DFT results

r2SCAN+rVV10 gives PbFCl-type calcium fluorobromide (P4/nmm) a static k value of 7.8.
r2SCAN+rVV10 gives La2Ni2CuBi4 (P4mm) (nonmagnetic calculation) a formation energy per atom of -0.50 eV per atom.
r2SCAN+rVV10 gives HgTl3Bi (Cmmm) a magnetization M of 0.00 μ_B/atom.
DFT (r2SCAN) gives CdCrS2 (I2_12_12_1) a cell volume per atom of 21.6 Å^3/atom.